DFT results

With r2SCAN meta-GGA, we obtain for Ag2FeSnS4 [I-42m] an average volume of silver atoms by Bader partitioning of 22.1 Å3, an average volume of iron atoms by Bader partitioning of 13.4 Å3, an average volume of tin atoms by Bader partitioning of 19.2 Å3 and an average volume of sulfur atoms by Bader partitioning of 26.6 Å3.